When Ca2PbSe3 (space group Immm) is calculated with r²SCAN shifted to the HSE06 gap+SOC, the index of refraction along a at a wavelength of 589 nm is 3.01, the index of refraction for b-polarized light (589 nm) is 5.48 and the nc(589 nm) is 3.01.
We ran r²SCAN+rVV10 shifted to the HSE06 gap on triclinic KNb2Cl11 (space group P-1) and found that its refractive index n for 589 nm light polarised at 51° to the c axis is 2.11, its refractive index n at 43° from [100] (λ = 589 nm) is 2.18 and its refractive index n for 589 nm light polarised at 40° to the c axis is 2.22.
When Mn(CO3)2 (space group P21/c) is calculated with r²SCAN+U shifted to the HSE06 gap, the index of refraction for b-polarized light (589 nm) is 2.08, the refractive index n at 26° from [100] (λ = 589 nm) is 2.45 and the refractive index n for 589 nm light polarised at 56° to the c axis is 2.50.
When Nb2RuPdSn2 (space group I-42d) is calculated with r²SCAN shifted to the HSE06 gap, the n(E ⊥ c) at 589 nm is 6.52 and the nc(589 nm) is 6.54.
When monoclinic BaSbF6 (space group C2/m) is calculated with r²SCAN shifted to the HSE06 gap, the index of refraction for b-polarized light (589 nm) is 1.09, the refractive index n for 589 nm light polarised at 4° to the c axis is 1.09 and the refractive index at 589 nm nearly normal to the bc plane is 1.10.
When monoclinic C12H12CaN2O8 (space group P2_1/c) is calculated with r²SCAN+rVV10 shifted to the HSE06 gap, the refractive index n at 32° from [100] (λ = 589 nm) is 1.51, the index of refraction for b-polarized light (589 nm) is 1.91 and the refractive index n for 589 nm light polarised at 37° to the c axis is 2.06.
We ran r²SCAN+U shifted to the HSE06 gap on monoclinic MgCo2V2O8 (space group C2/m) and found that its refractive index n at 7° from [100] (λ = 589 nm) is 2.20, its index of refraction for b-polarized light (589 nm) is 2.23 and its refractive index at 589 nm approximately along c* is 2.32.
When monoclinic C14H8I2N4 (space group P2_1/c) is calculated with r²SCAN+rVV10 shifted to the HSE06 gap, the refractive index n at 36° from [100] (λ = 589 nm) is 1.60, the index of refraction for b-polarized light (589 nm) is 2.05 and the refractive index n for 589 nm light polarised at 27° to the c axis is 2.06.
When monoclinic C5H13ClN2O (space group P2_1) is calculated with r²SCAN+rVV10 shifted to the HSE06 gap, the refractive index n for 589 nm light polarised at 18° to the c axis is 1.57, the index of refraction for b-polarized light (589 nm) is 1.64 and the refractive index n at 15° from [100] (λ = 589 nm) is 1.66.
We ran r²SCAN shifted to the HSE06 gap on monoclinic Na2HoTmS4 (space group P2/m) and found that its refractive index at 589 nm normal to the ab plane is 2.22, its index of refraction for b-polarized light (589 nm) is 2.36 and its index of refraction along a at a wavelength of 589 nm is 2.36.
When rhombohedral SrMn(SO4)2 (space group R-3) is calculated with r²SCAN+U shifted to the HSE06 gap, the n(E ⊥ c) at 589 nm is 1.69 and the nc(589 nm) is 1.68.
We ran r²SCAN shifted to the HSE06 gap on monoclinic Ba2Cu2ZrS5 (space group C2/m) and found that its refractive index n at 11° from [100] (λ = 589 nm) is 2.64, its index of refraction for b-polarized light (589 nm) is 2.93 and its refractive index n for 589 nm light polarised at 15° to the c axis is 3.19.
We ran r²SCAN+rVV10 shifted to the HSE06 gap on trigonal BaMgBiH (space group P3m1) and found that its n(E ⊥ c) at 589 nm is 3.77 and its nc(589 nm) is 3.32.
We ran r²SCAN+rVV10 shifted to the HSE06 gap on monoclinic RbAcTiS4 (space group P2_1/m) and found that its refractive index at 589 nm normal to the ab plane is 2.27, its index of refraction for b-polarized light (589 nm) is 2.33 and its index of refraction along a at a wavelength of 589 nm is 2.41.
We ran r²SCAN+rVV10 shifted to the HSE06 gap on triclinic C9H20O4S2 (space group P-1) and found that its refractive index n at 30° from [100] (λ = 589 nm) is 1.61, its principal refractive index at 589 nm approximately along b* is 1.63 and its refractive index n for 589 nm light polarised at 36° to the c axis is 1.64.
We ran r²SCAN+rVV10 shifted to the HSE06 gap on monoclinic lithium hydrogen sulfate (space group P2_1/c) and found that its refractive index n at 14° from [100] (λ = 589 nm) is 1.51, its refractive index n for 589 nm light polarised at 11° to the c axis is 1.54 and its index of refraction for b-polarized light (589 nm) is 1.57.
We ran r²SCAN shifted to the HSE06 gap on TiSn2O4 (space group P42/mbc) and found that its n(E ⊥ c) at 589 nm is 2.68 and its nc(589 nm) is 2.71.
We ran r²SCAN+rVV10 shifted to the HSE06 gap on monoclinic C6H16Cl2N2 (space group P2_1/c) and found that its index of refraction for b-polarized light (589 nm) is 1.61, its refractive index at 589 nm approximately along c* is 1.61 and its refractive index n at 5° from [100] (λ = 589 nm) is 1.62.
We ran r²SCAN+rVV10 shifted to the HSE06 gap on monoclinic Tl3PrY2Te6 (space group C2/m) and found that its index of refraction for b-polarized light (589 nm) is 3.50, its index of refraction along a at a wavelength of 589 nm is 3.50 and its refractive index at 589 nm normal to the ab plane is 3.55.
When orthorhombic Ag3AsSe4 (space group Pmn2_1) is calculated with r²SCAN+rVV10 shifted to the HSE06 gap, the index of refraction along a at a wavelength of 589 nm is 3.14, the index of refraction for b-polarized light (589 nm) is 3.87 and the nc(589 nm) is 3.94.
When triclinic (HCl)2(Br2) (space group P-1) is calculated with r²SCAN+rVV10 shifted to the HSE06 gap, the refractive index n at 38° from [100] (λ = 589 nm) is 1.58, the refractive index n for 589 nm light polarised at 35° to the c axis is 1.74 and the principal refractive index at 589 nm (41° from b) is 2.37.
We ran r²SCAN+rVV10 shifted to the HSE06 gap on orthorhombic AsClF2 (space group Ama2) and found that its index of refraction along a at a wavelength of 589 nm is 1.63, its index of refraction for b-polarized light (589 nm) is 1.90 and its nc(589 nm) is 1.63.
We ran r²SCAN+U shifted to the HSE06 gap on Na2CeCl5 (space group Cmcm) and found that its index of refraction along a at a wavelength of 589 nm is 1.52, its index of refraction for b-polarized light (589 nm) is 1.54 and its nc(589 nm) is 1.56.
We ran r²SCAN+U shifted to the HSE06 gap on orthorhombic NiScAlO4 (space group Imma) and found that its index of refraction along a at a wavelength of 589 nm is 1.92, its index of refraction for b-polarized light (589 nm) is 1.94 and its nc(589 nm) is 1.94.
We ran r²SCAN+rVV10 shifted to the HSE06 gap on rhombohedral Cs3Y2Br9 (space group R-3c) and found that its n(E ⊥ c) at 589 nm is 1.85 and its nc(589 nm) is 1.83.
When Cd2Mn(PO4)2 (space group P-1) is calculated with r²SCAN+U shifted to the HSE06 gap, the refractive index n for 589 nm light polarised at 38° to the c axis is 1.72, the principal refractive index at 589 nm (18° from b) is 1.74 and the refractive index n for 589 nm light polarised at 55° to the c axis is 1.76.
We ran r²SCAN shifted to the HSE06 gap+SOC on AgGaI3Br (space group P1) and found that its refractive index n for 589 nm light polarised at 15° to the c axis is 2.11, its principal refractive index at 589 nm (46° from b) is 2.16 and its refractive index n at 55° from [100] (λ = 589 nm) is 2.18.
We ran r²SCAN+rVV10 shifted to the HSE06 gap on monoclinic Sb5O7I (space group P2_1/c) and found that its refractive index n at 14° from [100] (λ = 589 nm) is 2.32, its index of refraction for b-polarized light (589 nm) is 2.32 and its refractive index n for 589 nm light polarised at 45° to the c axis is 2.37. In the lab, it shows a refractive index of 2.25 (2MC (alpha), n1, first main vibration direction in the a-c plane).
When triclinic C14H10ClN3O3S (space group P-1) is calculated with r²SCAN+rVV10 shifted to the HSE06 gap, the refractive index n at 49° from [100] (λ = 589 nm) is 1.66, the principal refractive index at 589 nm (21° from b) is 2.01 and the refractive index n for 589 nm light polarised at 42° to the c axis is 2.13.
We ran r²SCAN+rVV10 shifted to the HSE06 gap on tetragonal RbHgF (space group P4/nmm) and found that its n(E ⊥ c) at 589 nm is 3.60 and its nc(589 nm) is 2.16.
When monoclinic Rb2CeAg2Se4 (space group C2/m) is calculated with r²SCAN+rVV10 shifted to the HSE06 gap, the refractive index at 589 nm approximately along c* is 2.56, the index of refraction for b-polarized light (589 nm) is 2.64 and the refractive index n at 9° from [100] (λ = 589 nm) is 3.15.
We ran r²SCAN+U shifted to the HSE06 gap on BaNi2Sc8O15 (space group Cmc21) and found that its index of refraction along a at a wavelength of 589 nm is 2.02, its index of refraction for b-polarized light (589 nm) is 2.04 and its nc(589 nm) is 2.02.